Computed values

When tetragonal tantalum molybdenum carbide (TaMoC2) [P4/mmm] is calculated with GGA-PBEsol, the density of states within about 0.2 eV of the Fermi level is 0.450 states/eV per atom and the mean Fermi velocity is 7.015 10⁵ m/s.

When tetragonal intermetallic Hf2AgCd [P4mm] ((001) biaxial strain, ε = +3%) is calculated with SCAN, the volume is 20.3 Å³ per atom.

We ran GGA-PBE on TiGeO4 [Pmn21] and found that its volume is 10.3 Å³ per atom.

We ran rev-vdW-DF2 on monoclinic ordered AlW0.5Mo0.5 [C2/m] ((001) biaxial strain, ε = +1%) and found that its calculated band gap is 0.00 eV.

We ran r²SCAN on cubic barium titanate (input space group Pmmm, No. 47) and found that its energy relative to the Pm-3m structure is 0.00 meV/atom.

When orthorhombic dysprosium nickel phosphide (Dy3Ni4P4) [Pmmm] is calculated with GGA-PBE, the lattice constant a is 3.839 Å, the lattice constant b is 3.860 Å and the lattice constant c is 11.52 Å.

We ran HSE06@PBE on Ba3SrTa2O9 [P-3m1] and found that its calculated smallest direct gap is 5.323 eV.

We ran PBE+D3(BJ) on tetragonal gallium aluminum arsenide (GaAl2As3) [I-4m2] (+2% [001] uniaxial strain) and found that its hole mass (harmonic mean over directions) is 0.175 m_e, its energy relative to the unstrained cell is 2.156 meV/atom and its uniaxial stress, positive in tension is 1.539 GPa.

When an atomically thin sheet of tungsten diselenide (biaxial in-plane strain ε = -0.5%) is calculated with r²SCAN, the ionization energy is 5.32 eV.

When orthorhombic vanadium tungsten niobium sulfide (VW2NbS8) [Pmm2] ((010) biaxial strain, ε = -0.75%) is calculated with PBE+D3(BJ), the magnetic moment is 0.02 μB per atom.

We ran GGA-PBEsol on MnS2 [Pa-3] (spins ferromagnetic) and found that its density of states within about 0.4 eV of the Fermi level is 0.659 states/eV per atom, its spin polarisation near the Fermi level is -94.87 % and its largest spin moment on one atom is 1.032 μB. In the lab, MnS2 (pyrite, Pa-3) shows an ordered moment of 5 μB (for Mn).

We ran TPSS on monoclinic ordered Si0.5Ge2.5N4 [Pm] and found that its calculated band gap is 2.60 eV.

We ran GGA-PBEsol on tetragonal rubidium sodium sulfide (RbNaS) [P4/nmm] and found that its hole mass (harmonic mean over directions) is 1.294 m_e.

When tetragonal ordered Mg0.25Cd0.25Zn0.5Te [P-4m2] is calculated with HSE, the calculated band gap is 2.06 eV.

We ran vdW-DF2 on orthorhombic Si2GeO6 [C222] (+2.25% (001) biaxial strain, out-of-plane dimension fixed) and found that its calculated smallest direct gap is 4.388 eV.

We ran PBE+D3 on orthorhombic silica [Ima2] ((001) biaxial strain, ε = +0.5%) (remark: doubtful) and found that its hole mass (harmonic mean over directions) is 3.760 m_e.